[RPBE] perfect crystal of C11b MoSi2, tensile test along the (101) normal at 0 K with fixed in-plane lattice parameters and no shear, slip prevented by using the smallest cell, tension taken as positive: normal stress (at 30% strain) = 36.9 GPa